Calculated properties

1. TlCuSe (P4/nmm): r²SCAN+rVV10 F_vib(50 K) 12 meV/atom, F_vib(100 K) 1 meV/atom, F_vib(200 K) -37 meV/atom, F_vib(298 K) -86 meV/atom, F_vib(600 K) -283 meV/atom, F_vib(1000 K) -604 meV/atom
2. AlCr5S8 (F-43m): r2SCAN F_vib(50 K) 47 meV/atom, F_vib(100 K) 46 meV/atom, F_vib(200 K) 35 meV/atom, F_vib(298 K) 15 meV/atom, F_vib(600 K) -87 meV/atom, F_vib(1000 K) -280 meV/atom
3. Ca3Cr3N5 (P-1, no. 2): r2SCAN F_vib(50 K) 61 meV/atom, F_vib(100 K) 59 meV/atom, F_vib(200 K) 50 meV/atom, F_vib(298 K) 33 meV/atom, F_vib(600 K) -57 meV/atom, F_vib(1000 K) -233 meV/atom
4. BiCrSe3 (P21/m, no. 11): r²SCAN+rVV10 F_vib(50 K) 25 meV/atom, F_vib(100 K) 20 meV/atom, F_vib(200 K) -3 meV/atom, F_vib(298 K) -38 meV/atom, F_vib(600 K) -187 meV/atom, F_vib(1000 K) -445 meV/atom
5. Cu2CdGeTeS3 (Cm, no. 8): r2SCAN F_vib(50 K) 32 meV/atom, F_vib(100 K) 27 meV/atom, F_vib(200 K) 6 meV/atom, F_vib(298 K) -25 meV/atom, F_vib(600 K) -164 meV/atom, F_vib(1000 K) -407 meV/atom
6. Ag(NO3)2 (P21/c, no. 14): r²SCAN+rVV10 F_vib(50 K) 100 meV/atom, F_vib(100 K) 97 meV/atom, F_vib(200 K) 86 meV/atom, F_vib(298 K) 67 meV/atom, F_vib(600 K) -19 meV/atom, F_vib(1000 K) -182 meV/atom
7. RuS2 (Pnnm): r2SCAN F_vib(50 K) 56 meV/atom, F_vib(100 K) 55 meV/atom, F_vib(200 K) 47 meV/atom, F_vib(298 K) 31 meV/atom, F_vib(600 K) -57 meV/atom, F_vib(1000 K) -231 meV/atom
8. Sc2Se2S (Immm, no. 71): r2SCAN F_vib(50 K) 33 meV/atom, F_vib(100 K) 30 meV/atom, F_vib(200 K) 13 meV/atom, F_vib(298 K) -15 meV/atom, F_vib(600 K) -142 meV/atom, F_vib(1000 K) -370 meV/atom